KSe4Th (No. 47) by r²SCAN+rVV10 -> formation energy -1.3 eV per atom
Co2MnV (No. 225) by DFT-PBEsol -> phonon-limited resistivity at 300 K along the best direction 17.91 μΩ cm, mean spin polarisation of a current that phonons alone scatter -36 %, size of the mean spin polarisation of a current that phonons alone scatter 36 %, largest spin polarisation along any direction of a current that phonons alone scatter 36 %